DD-PBE0 on HSE06 geometries predicts that the C-H pair (C_Al–H_i) in α-Al2O3 (charge state +1, total spin 1/2, approximate point group C1) (remark: this charge is never the stable one) has an integrated spin density summed over all Al sites of 0.04 electrons, an integrated spin density summed over all C sites of 0.68 electrons, an integrated spin density summed over all H sites of 0.01 electrons and an integrated spin density summed over all O sites of 0.27 electrons.
PBEsol on HSE06 geometries predicts that the vacancy-H pair (V_N–H_i) in w-AlN (charge state -1, total spin 1/2, approximate point group C1) has an integrated spin density summed over all Al sites of 0.68 electrons, an integrated spin density summed over all H sites of 0.03 electrons and an integrated spin density summed over all N sites of 0.29 electrons.
r²SCAN on HSE06 geometries gives the Al-vacancy pair (Al_Si–V_O) in α-quartz SiO2 (charge state 0, total spin 1/2, approximate point group C1) (remark: this charge is never the stable one) an integrated spin density summed over all Al sites of 0.15 electrons, an integrated spin density summed over all O sites of 0.28 electrons and an integrated spin density summed over all Si sites of 0.57 electrons.